Within HSE06, a neutral S vacancy (site 2 of 4) in Cd3Zn3S4Te2 in P3m1 (36-atom cell) is found to have a theoretical width of the largest electronic gap close to E_F of 1.260 eV and a theoretical occupied-unoccupied gap of 1.260 eV.

Within LDA, ZrNi2Si in No. 194 is found to have a density of states within about 0.2 eV of the Fermi energy of 0.715 states/eV per atom.

Within r2SCAN, the (10-10) surface plane of Li3CeBi2 in No. 164 (12.1 Å slab) is found to have a surface energy γ of 0.9 J m⁻².

The (11-20) surface plane of Au2SnSb in No. 160 (4.1 Å slab) was studied in HISS+SOC (remark: doubtful: it includes the strain energy of another functional's geometry), where its surface energy γ equals 0.5 J m⁻².